Simulation summary

Calculations on trigonal Rb$_{2}$BaO$_{2}$ in #164 with HSE06 yield a calculated bandgap energy of 2.4 eV.

With r2SCAN-D4 geometry with van der Waals radii, we obtain for Cd(fluoropyrazine)(pyrazine)TaOF5 a pore limiting diameter (PLD) of 3.67 Å.

Calculations on a (210) slab of orthorhombic TmRhSb in #62 with RPBE yield a RPBE adsorption energy of H of -0.62 eV, a ΔE$_{ads}$(CH$_{3}$) at the RPBE level of 0.49 eV and a RPBE adsorption energy difference ΔE_H − ΔE_CH$_{3}$ of -1.11 eV.

Calculations on hBN with C on B(-1,0) B(1,2) N(0,1) N(1,1) and O on N(-1,1) and Be on B(-1,1) at (+1, 0)% strain with ΔSCF with r2SCAN yield a triplet energy relative to the ground state of 2.04 eV.